formula & system & functional & remark & (+2/+1) charge transition level above the VBM of In0.5Ga0.5As [eV] & (+1/0) charge transition level above the VBM of In0.5Ga0.5As [eV] \\
\hline
Ga at the As site near the cation-terminated In0.5Ga0.5As(001) interface with Al2O3 on top & 8.0 Å into the In0.5Ga0.5As from interface 1, the upper cation-terminated (001) face of In0.5Ga0.5As against Al2O3, site bonded to 2 Ga + 2 In & TASK & one site in one model; one charge is only metastable; the same calculation in HSE06 missed its lab check & -0.56 & -0.29 \\